Computed values

Q: What does transition-state theory on HSE06-D3(BJ)//r2SCAN+rVV10 give for the reaction N-H* + Mo(NMe2)4 → N-Mo(NMe2)3* + HNMe2 (Mo(NMe2)4 = tetrakis(dimethylamido)molybdenum) at a full inhibitor layer of acetic acid (bound by AcOH + NH2* → C2H3O2* + NH3; 4.3 per nm²), less one molecule per cell, on amorphous Si3N4 with 4.3 NH2 and 4.3 NH per nm² (1.16 nm² cell, gas at 10 Pa) (remark: not checked against measurements; its edge-sharing tetrahedra may be unusually reactive; one patch of a glass that a learned potential made; the slab has a lower form; with estimated vibrations)?
A: The Arrhenius activation energy referenced to the adsorbed state at 250 °C is 1.90 eV, the log10 of the rate constant from the adsorbed state in s⁻¹ at 250 °C is -8.5 and the log10 of the reaction probability at 250 °C is -20.1.

Task: estimate the transition-state theory on optB88-vdW//r2SCAN+rVV10 result for the reaction Ru(chd)(CO)3 → Ru(chd)(CO)2* + CO (Ru(chd)(CO)3 = tricarbonyl(1,3-cyclohexadiene)ruthenium) at a full inhibitor layer of (dimethylamino)trimethylsilane (bound by SiMe3(NMe2) + H* → SiC3H9* + C2H7N; 2.8 per nm²) on amorphous SiO2 with 4.1 OH/nm² (1.45 nm² surface unit cell, gas-phase pressure of 10 Pa) (remark: not checked against measurements; from a constrained structure, not a true saddle; one patch of a glass that a learned potential made; the slab has a lower form; with estimated vibrations).
Answer: Arrhenius activation energy referenced to the adsorbed state at 250 °C 2.01 eV, log10 of the rate constant from the adsorbed state in s⁻¹ at 250 °C -5.4 and log10 of the reaction probability at 250 °C -17.4